According to LDA, (Y,Gd):HfO2, tetragonal P42/nmc, 3.12% Y plus 3.12% Gd cation-site substitution with compensating vacancies on 1.56% of O sites (zero external stress, random alloy modelled by one Hf30YGdO63 SQS) (remark: not checked against measurements; 4f levels left out) has a calculated band-gap energy (counting any defect levels) of 4.3 eV. According to HSE06 on r²SCAN+rVV10 geometries, vacancy-compensated Ca-doped Pca2₁ HfO2, Ca on 3.12% of cation sites and vacancies on 1.56% of O sites (Hf31CaO63 SQS (one configuration), (111) film strained biaxially by +2%, collective polarization reversal, anions crossing the cation planes, Pbcm-mediated) has a calculated band-gap energy (at the transition state) of 5.1 eV.